Computed values

ScTaFe$_3$Pt$_3$ in P-4m2, (001) plane strained biaxially by +2% | rSCAN | density of states within about 0.2 eV of the Fermi level 0.418 states/eV per atom | spin polarisation near the Fermi level -79.81 % | largest spin moment on one atom 2.537 μB